Calculated properties

DFT-PBEsol gives Ti3SrBa2O9 (space group #99) (+1.6% (001) biaxial strain) a unit-cell edge length a of 4.000 angstrom, a length of lattice vector c of 11.78 angstrom, a mass density of 5.725 g/cm3, a mean nearest-neighbour distance of 2.108 angstrom, a shortest center-to-vertex distance in the O coordination polyhedron of 1.851 angstrom and a maximum distance from O to its first-shell neighbors of 2.002 angstrom.